With r²SCAN, we obtain for Pd2PtGa8 in C2/m a reflectivity (450 nm) of 63 %, a reflectivity (550 nm) of 65 %, a reflectivity (633 nm) of 68 % and a reflectivity (650 nm) of 68 %.